* antipolar orthorhombic (Pbca) HfO2 with Ti on 12.5% of the cation sites, clamped to the polar phase's (001) plane at 0% biaxial strain, in its own lowest orientation, one quasi-random Hf28Ti4O64 cell: DFT (r2SCAN) (remark: not checked against measurements) shortest lattice parameter of the pseudocubic cell 4.990 angstrom, intermediate edge length of the pseudocubic cell 5.013 angstrom, longest edge of the pseudocubic cell 5.239 angstrom
* Ta2N (P-3m1), free-standing (01-11) slab, 1.17 nm thick,, 15 atomic planes, Ta termination top and bottom, bulk-truncated d12(Ta–N) = 0.18 Å, 300 K, I ∥ [11-2-3]: DFT (r2SCAN) (remark: not checked against measurements) ballistic conductance per unit width G/W 8.69 G₀/nm, area-normalized ballistic conductance 0.576 ×10¹⁵ S/m², ballistic conductance per unit area normalised by its bulk value 0.663, fraction of bulk conductivity at the same constant scattering time 0.361